{"compound": "Al3Zr2C4", "space_group": "P6_3/mmc", "system": "applied [0001]–[11-20] shear of +4.5%", "method": "TPSS", "DOS within ~0.4 eV of EF [states/eV per atom]": 0.112}
{"compound": "Fe3SSe2", "space_group": "P-6m2", "system": "uniaxially strained by -1.6% along [1-100]", "method": "DFT-PBE", "DOS within ~0.4 eV of EF [states/eV per atom]": 1.126, "near-EF spin polarization [%]": -40.91, "largest local magnetic moment (spin contribution) [μ_B]": 2.657, "E_strain [meV atom⁻¹]": 0.844, "axial stress under uniaxial loading (tensile positive) [GPa]": -1.175}
{"compound": "GaLiHf", "space_group": "P-6m2", "method": "DFT-PBE", "DOS within ~0.4 eV of EF [states/eV per atom]": 0.586}
{"compound": "NiSb3", "space_group": "Im-3", "method": "DFT-r2SCAN", "DOS within ~0.4 eV of EF [states/eV per atom]": 0.496}
{"compound": "platinum diselenide", "space_group": "Pa-3", "method": "PBE+D3(BJ)", "DOS within ~0.4 eV of EF [states/eV per atom]": 0.603, "shear modulus (VRH average) [GPa]": 36.26, "modulus of elasticity (Hill average) [GPa]": 99.10, "E − E_1T [meV atom⁻¹]": 167.2, "ν_VRH": 0.366, "longitudinal wave velocity of the polycrystalline aggregate [km/s]": 4.141}
{"compound": "PbCdZnO3", "space_group": "P4mm", "method": "rev-vdW-DF2", "DOS within ~0.4 eV of EF [states/eV per atom]": 0.073}
{"compound": "Mo2Nb2Se5Te3", "space_group": "Pm", "system": "uniaxially strained by +1.6% along [001]", "method": "DFT (LDA)", "DOS within ~0.4 eV of EF [states/eV per atom]": 0.449}
{"compound": "spinel iron indium sulfide", "system": "FM", "method": "DFT-r2SCAN", "DOS within ~0.4 eV of EF [states/eV per atom]": 0.313, "near-EF spin polarization [%]": -99.90, "largest local magnetic moment (spin contribution) [μ_B]": 3.368}
{"compound": "LiPdGaF6", "space_group": "P-31c", "system": "-1% biaxial strain in the (0001) plane", "method": "DFT-PBEsol", "DOS within ~0.4 eV of EF [states/eV per atom]": 0.556, "E_strain [meV atom⁻¹]": 1.015, "mean biaxial stress (tension positive) [GPa]": -1.108}
{"compound": "Al4W", "space_group": "Cm", "system": "uniaxially strained by +0.5% along [001]", "method": "DFT-r2SCAN", "DOS within ~0.4 eV of EF [states/eV per atom]": 0.258}
{"compound": "W3TaS2Se6", "space_group": "P3m1", "method": "DFT (LDA)", "DOS within ~0.4 eV of EF [states/eV per atom]": 0.202}
{"compound": "Ni2CoMn", "space_group": "Pmmm", "system": "uniaxially strained by -1.2% along [100]", "method": "DFT-PBEsol", "DOS within ~0.4 eV of EF [states/eV per atom]": 1.286, "largest local magnetic moment (spin contribution) [μ_B]": 2.802, "E_strain [meV atom⁻¹]": 1.447, "axial stress under uniaxial loading (tensile positive) [GPa]": -3.575}
{"compound": "Al2Ag9Ni", "space_group": "P-3m1", "system": "pressure: 2.5 GPa", "method": "rev-vdW-DF2", "DOS within ~0.4 eV of EF [states/eV per atom]": 0.419}
{"compound": "NbTi2CN2", "space_group": "Amm2", "system": "biaxially strained by +1% in the (100) plane", "method": "DFT (LDA)", "DOS within ~0.4 eV of EF [states/eV per atom]": 0.392}
{"compound": "Mo3NbS7Se", "space_group": "P3m1", "method": "PBE+D3(BJ)", "DOS within ~0.4 eV of EF [states/eV per atom]": 0.197}
{"compound": "Pt5Se4", "space_group": "P2_1/c", "system": "biaxially strained by -1.5% in the (001) plane", "method": "DFT-PBEsol", "DOS within ~0.4 eV of EF [states/eV per atom]": 0.316, "E_strain [meV atom⁻¹]": 6.498, "mean biaxial stress (tension positive) [GPa]": -3.808}
{"compound": "MoNb3S7Se", "space_group": "P3m1", "system": "biaxially strained by +1.5% in the (0001) plane", "method": "LDA (VWN)", "remark": "doubtful", "DOS within ~0.4 eV of EF [states/eV per atom]": 0.543}
{"compound": "B2 MnHg", "method": "DFT-PBEsol", "DOS within ~0.4 eV of EF [states/eV per atom]": 0.590, "largest local magnetic moment (spin contribution) [μ_B]": 3.674, "lab value": "ordered moment = 3.9 μB (for Mn, neutron diffraction)"}
{"compound": "Si2GeSn", "space_group": "Cm", "method": "DFT (LDA)", "DOS within ~0.4 eV of EF [states/eV per atom]": 0.125}
{"compound": "Ga2InMn9", "space_group": "P-62m", "method": "DFT (LDA)", "DOS within ~0.4 eV of EF [states/eV per atom]": 1.183, "near-EF spin polarization [%]": -11.01, "largest local magnetic moment (spin contribution) [μ_B]": 0.682}
{"compound": "TiMoCN", "space_group": "Pm", "system": "same cell size and shape as CrTiCN", "method": "DFT-PBEsol", "DOS within ~0.4 eV of EF [states/eV per atom]": 0.321}
{"compound": "Pt4Se7Te", "space_group": "Cm", "system": "(001)-plane biaxial strain: -2.4%, cell clamped out of plane", "method": "rev-vdW-DF2", "DOS within ~0.4 eV of EF [states/eV per atom]": 0.315, "E_strain [meV atom⁻¹]": 12.14, "mean biaxial stress (tension positive) [GPa]": -4.025}
{"compound": "delta3-molybdenum mononitride", "system": "+1% strain along the [0001] axis, no transverse cell relaxation", "method": "DFT-PBE", "DOS within ~0.4 eV of EF [states/eV per atom]": 0.418, "E_strain [meV atom⁻¹]": 2.075, "axial stress under uniaxial loading (tensile positive) [GPa]": 7.145}
{"compound": "MoWNb2S8", "space_group": "Cm", "system": "uniaxially strained by -1.5% along [001]", "method": "PBE+D3(BJ)", "remark": "doubtful", "DOS within ~0.4 eV of EF [states/eV per atom]": 0.441}
{"compound": "Pd2TeSe3", "space_group": "P2_1", "system": "+1% strain along the [001] axis, no transverse cell relaxation", "method": "DFT-PBE", "DOS within ~0.4 eV of EF [states/eV per atom]": 0.565}
{"compound": "titanium aluminide", "space_group": "Pmmm", "system": "P4/mmm-type ordering", "method": "SCAN", "DOS within ~0.4 eV of EF [states/eV per atom]": 0.797}
{"compound": "CrNaK3Cl6", "space_group": "R-3m", "method": "DFT-r2SCAN", "DOS within ~0.4 eV of EF [states/eV per atom]": 0.240, "near-EF spin polarization [%]": 100, "largest local magnetic moment (spin contribution) [μ_B]": 3.769}
{"compound": "BaTiIr6Si4", "space_group": "P6/mmm", "method": "DFT (LDA)", "remark": "doubtful", "DOS within ~0.4 eV of EF [states/eV per atom]": 0.534}
{"compound": "Ni8PtFe3", "space_group": "Pmmm", "system": "(001)-plane biaxial strain: +3%, cell clamped out of plane", "method": "DFT-PBEsol", "DOS within ~0.4 eV of EF [states/eV per atom]": 0.942, "near-EF spin polarization [%]": -58.20, "largest local magnetic moment (spin contribution) [μ_B]": 2.958, "E_strain [meV atom⁻¹]": 27.14, "mean biaxial stress (tension positive) [GPa]": 12.41}
{"compound": "NiCo2VSi8", "space_group": "P4/mmm", "system": "pressure: 4 GPa", "method": "DFT-PBEsol", "DOS within ~0.4 eV of EF [states/eV per atom]": 0.454}
{"compound": "VPtS2Se2", "space_group": "P-3m1", "system": "-1.6% biaxial strain in the (0001) plane", "method": "PBE+D3(BJ)", "DOS within ~0.4 eV of EF [states/eV per atom]": 0.453, "near-EF spin polarization [%]": 53.74, "largest local magnetic moment (spin contribution) [μ_B]": 1.219, "E_strain [meV atom⁻¹]": 3.289, "mean biaxial stress (tension positive) [GPa]": -1.911}
{"compound": "Fe2CoNi", "space_group": "Pmm2", "method": "DFT-PBE", "DOS within ~0.4 eV of EF [states/eV per atom]": 1.105, "near-EF spin polarization [%]": -22.67, "largest local magnetic moment (spin contribution) [μ_B]": 2.500}